{"compound": "α-cristobalite SiO2(101) surface with 2.4 OSi(CH3)3 and 2.4 OH groups per nm²", "system": "C atom (in a molecule with no bond to the surface; bonded to 2 O and C) of intact adsorbed tBuCOOH, 0.61 nm⁻² coverage", "method": "PBEsol ΔSCF on r2SCAN+rVV10 geometries", "remark": "its lab check passed, but had no case like this; one of several forms of this termination; at best metastable, as a reacted form is lower", "core-level C 1s binding energy (from the vacuum level of the adsorbate-free surface, calibrated to one measured line) [eV]": 293.58}